Computed values

crystal, symmetry, case, theory, remark, result
V₄Sn₃GeH₄, P6̄m2, -, GGA-PBEsol, -, density ρ 7.440 g/cm3; mean nearest-neighbour (NN) spacing 2.131 Å; unit-cell edge length a 6.473 Å; lattice constant c 3.915 Å; average bond length from Sn to its 12 closest atoms 2.715 Å; average bond length from Ge to its 12 closest atoms 2.681 Å
Al₂GaB₃N₃As₃, P6̄2m, -, optB88-vdW, doubtful: the cell and its end members may not have kept one structure, alloy formation enthalpy from the P6̄m2 parent compounds GaBNAs and AlBNAs -3.973 meV per atom
HfTi₃S₂O₆, C2/m, -, SevenNet-l3i5 (machine-learned potential), -, volume 13.0 A^3/atom
Ti₃NbC₂, Imm2, -, PET-MAD-S 1.6 (machine-learned potential), -, bulk modulus K 155 GPa
SnO, -, "neutral Sn vacancy (V_Sn) in a sheet, supercell size: 36 atoms, chemical potential limit: O-rich", GGA-PBE, -, formation enthalpy 0.58 eV
AlIn₃P₂As₂, Pm, -, PET-OMat-S (machine-learned potential), -, formation energy -0.30 eV per atom
Hf₄CN₃, R3̄m, -, r2SCAN meta-GGA, -, unit-cell edge length a 3.213 Å; lattice constant c 31.48 Å
CdHgZnSe3, P3m1, "(11-20) surface, 8.4 Å film", GGA-PBEsol, -, E_vac − E_VBM 5.58 eV
millerite (NiS), R3m, "(112̄0)-oriented surface, 4.7 Å thick", r2SCAN meta-GGA, -, work function 5.25 eV
BaZrO₃, I4/mcm, "N substituting for O (N_O) (6-fold site), 8.33% N-doped", r2SCAN meta-GGA, doubtful, highest spin magnetic moment among all atomic sites 0.566 Bohr magnetons
CaRuO₃, I4/mcm, -, DFT-LDA, -, electronic density of states near the Fermi level (within about 0.4 eV) 0.702 states/eV per atom; spin polarization ratio near the Fermi energy -7.17 %; highest spin magnetic moment among all atomic sites 0.189 Bohr magnetons
LiGe₂N₃ (110) surface, Cmc2₁, 14.3 Å thick, PET-MAD-S 1.6 (machine-learned potential), -, specific surface energy 1.50 J/m²
Li₂TaNbO₆ (112̄0) surface, R3̄, 10.4 Å thick, HSE06@PBE, "doubtful: the cells may differ in a second way, such as a distortion that only some of them made, so their differences needn't come from the stated change", E_vac − E_VBM 8.03 eV
SnPt₂SSe₅, Cm, "two-dimensional (2D) nanosheet, 2-layer", PBE+D3(BJ), -, cleaving energy 0.53 J/m²
Mg₃Cd, -, "(101̄1) surface slab, thickness of about 7 Å, with substitution of the outermost Cd by Ag", revPBE, "doubtful: the k-mesh, or the interpolation on it, may be too coarse", electronic density of states near the Fermi level (within about 0.2 eV) 0.485 states/eV per atom
NiH, -, "(001) surface slab, thickness of about 7 Å, with substitution of the outermost Ni by V", AM05, -, electronic density of states near the Fermi level (within about 0.2 eV) 0.686 states/eV per atom